Computed values

| compound | space group | system | method | remark | result |
|---|---|---|---|---|---|
| Ta₄Cr (100) | I4/m | slab thickness = 7.2 Å | r²SCAN | - | mean distance to the closest neighbouring atom 2.639 Å; z_max − z_min of the slab's atomic positions 6.280 Å; shortest nearest-neighbor distance 2.584 Å |
| SnHgSe₂ | R3m | - | r²SCAN+D3(BJ) | - | average volume per atom 30.2 A^3/atom |
| Ni3RhAg2Cu6 | I4mm | - | SevenNet-0 (machine-learned potential) | - | heat of formation 0.06 eV/atom |
| TeS₂ | C2 | isolated sheet, layer count 1 | HSE06+D3 | - | VBM depth below vacuum 6.22 eV |
| SrGeF | - | film with its surfaces parallel to the (11-20) planes, ≈8-Å-thick layer with the outermost Ge substituted by Si, indices in the ordered crystal's lattice basis | HSEsol | - | computed direct gap Eg,dir 0.765 eV |
| LaFeCoB₂ (100) | I-4m2 | slab thickness = 7.3 Å | MACE-MPA-0 (machine-learned potential) | - | surface energy 1.99 J m⁻² |
| SrVNiAs2 | I-4m2 | neutral V vacancy, 25-atom cell | r²SCAN | - | mean outward relaxation of the nearest neighbours around the defect -0.157 Å; maximum host-atom displacement 0.187 Å |
| FeNiGa₆ | Pmn2₁ | - | r²SCAN | doubtful: it includes the strain energy of another functional's geometry | mixing energy relative to NiGa₃ and FeGa₃ in the P42/mnm structure -6.561 meV per atom |
| Sc₃Rh (010) | Pnma | slab thickness = 8.4 Å | HSE12s | - | workfunction 3.02 eV |
| CrMn₂Co (110) | P4/mmm | slab thickness = 4.0 Å | r²SCAN | doubtful: it includes the strain energy of another functional's geometry | surface energy 2.42 J m⁻² |
| ordered ZrSe₀.₂₅S₀.₇₅ | C2 | - | GGA-PBEsol | - | heat of formation -1.72 eV/atom |
| DyNi2P2 | I4/mmm | - | WC | - | total magnetic moment per atom 0.95 Bohr magnetons per atom |